Calculated properties

TlGe2SbSe6 (P1) | r2SCAN+rVV10 | calculated density 5.43 g/cm3 | cohesion energy 3.26 eV/atom
Na2BaAg2Se3 (P4mm) | r2SCAN+rVV10 | calculated density 5.33 g/cm3 | cohesion energy 3.41 eV/atom